Calculated properties

Q: What does r2SCAN give for the (001) surface of NaMgF3 (space group Pnma) (8.0 Å film)?
A: The surface energy is 0.8 J/m2.

Q: What does PET-OMat-S (machine-learned potential) give for RhNb(110) surface (space group P4/mmm) (4.0 Å thick layer)?
A: The surface energy is 2.3 J/m2.

Task: estimate the PET-MAD-S 1.6 (machine-learned potential) result for ScMg3(111) surface (space group Pm-3m) (10.3 Å thick layer).
Answer: surface energy 0.9 J/m2

Task: estimate the SevenNet-l3i5 (machine-learned potential) result for the (110) surface of PtSn4 (space group Ccce) (8.4 Å film).
Answer: surface energy 0.4 J/m2

Q: What does PET-OMat-S (machine-learned potential) give for FeRbCl3(10-10) surface (space group P63/mmc) (12.2 Å thick layer)?
A: The surface energy is 0.1 J/m2.

Task: estimate the PET-OMat-S (machine-learned potential) result for B1 MgO(001) surface (6.3 Å thick layer).
Answer: surface energy 0.9 J/m2
Experimentally, it has a surface energy of 1.2 J/m² ((001) face, extrapolated to 0 K).

Q: What does r2SCAN give for Si2CGe(100) surface (space group P-4m2) (12.2 Å thick layer) (remark: doubtful: it includes the strain energy of another functional's geometry)?
A: The surface energy is 0.7 J/m2.

Q: What does PBEsol give for zinc-blende AlAs(110) surface (space group F-43m) (10.0 Å thick layer) (remark: doubtful: it includes the strain energy of another functional's geometry)?
A: The surface energy is 0.8 J/m2.

Task: estimate the PBE result for ordered GaP0.5Sb0.5(11-20) surface (space group R3m) (8.1 Å thick layer) (remark: doubtful: it includes the strain energy of another functional's geometry).
Answer: surface energy 0.4 J/m2

Task: estimate the PET-OMat-S (machine-learned potential) result for CoTe(10-10) surface (space group P63/mmc) (13.3 Å thick layer).
Answer: surface energy 0.5 J/m2

Q: What does PBEsol give for FeO(101) surface (space group P42/mmc) (9.9 Å thick layer) (remark: not the ground state; doubtful: it includes the strain energy of another functional's geometry)?
A: The surface energy is 0.8 J/m2.

Q: What does PBE give for CeSrO3(11-20) surface (space group P3m1) (9.6 Å thick layer)?
A: The surface energy is 0.8 J/m2.

Task: estimate the r2SCAN+rVV10 result for the (11-20) surface of MgZn2Te3 (space group P3m1) (4.4 Å film).
Answer: surface energy 0.4 J/m2

Q: What does PET-OMat-S (machine-learned potential) give for the (11-20) surface of InGaAsSb (space group P3m1) (8.6 Å film)?
A: The surface energy is 0.4 J/m2.

Q: What does AM05 give for the (001) surface of NiCu (space group C2/m) (8.4 Å film) (remark: doubtful: it includes the strain energy of another functional's geometry)?
A: The surface energy is 2.5 J/m2.

Q: What does PET-OMat-S (machine-learned potential) give for the (10-10) surface of wurtzite AlN (space group P63mc) (5.4 Å film)?
A: The surface energy is 2.0 J/m2.

Task: estimate the SevenNet-0 (machine-learned potential) result for the (001) surface of rock-salt TiN (space group Fm-3m) (10.5 Å film).
Answer: surface energy 1.5 J/m2

Q: What does PBEsol give for MoOSe(001) surface (space group P213) (11.1 Å thick layer) (remark: doubtful: the cells may differ in a second way, such as a distortion that only some of them made, so their differences needn't come from the stated change)?
A: The surface energy is 0.1 J/m2.

Q: What does PBE give for the (001) surface of rock-salt SnSe (space group Fm-3m) (17.8 Å film) (remark: doubtful: it includes the strain energy of another functional's geometry)?
A: The surface energy is 0.1 J/m2.

Q: What does LDA give for the (11-20) surface of BaSrF4 (space group R-3m) (4.3 Å film)?
A: The surface energy is 0.6 J/m2.

Task: estimate the LDA result for α-quartz GeO2(0001) surface (space group P3221) (5.6 Å thick layer).
Answer: surface energy 2.0 J/m2

Task: estimate the MS2 result for the (010) surface of SnS (space group Pnma) (10.0 Å film) (remark: doubtful: it includes the strain energy of another functional's geometry).
Answer: surface energy 0.4 J/m2

Task: estimate the LDA result for the (010) surface of MgZn2S3 (space group Cm) (5.7 Å film).
Answer: surface energy 0.7 J/m2

Q: What does PBEsol give for the (010) surface of Mg2Zn4S3Te3 (space group Cm) (12.4 Å film)?
A: The surface energy is 0.2 J/m2.

Q: What does PBE give for Fe3C2(110) surface (space group I4/mmm) (4.0 Å thick layer)?
A: The surface energy is 0.8 J/m2.

Q: What does LDA give for SnMgS2(110) surface (space group P4/mmm) (8.4 Å thick layer) (remark: doubtful: it includes the strain energy of another functional's geometry)?
A: The surface energy is 0.4 J/m2.

Q: What does PBEsol give for PtAu(110) surface (space group P4/mmm) (11.9 Å thick layer)?
A: The surface energy is 1.7 J/m2.

Task: estimate the MACE-MPA-0 (machine-learned potential) result for the (0001) surface of D019 MoCo3 (space group P63/mmc) (4.1 Å film).
Answer: surface energy 2.4 J/m2

Q: What does PET-OMAD-S (machine-learned potential) give for ordered Ca0.5Sr0.5O2(100) surface (space group I422) (7.3 Å thick layer)?
A: The surface energy is 1.0 J/m2.

Task: estimate the PBEsol+D3(BJ) result for α-quartz SiO2(0001) surface (9.2 Å thick layer) (remark: doubtful: it includes the strain energy of another functional's geometry).
Answer: surface energy 2.4 J/m2
In experiments on SiO2 (quartz, P3121), the mean surface energy is 0.78 J/m² (powder).

Task: estimate the SevenNet-l3i5 (machine-learned potential) result for Ge2SiC(11-20) surface (space group P3m1) (3.6 Å thick layer).
Answer: surface energy 0.8 J/m2

Q: What does r2SCAN give for hexagonal Na3Sb(0001) surface (space group P63/mmc) (19.1 Å thick layer)?
A: The surface energy is 0.3 J/m2.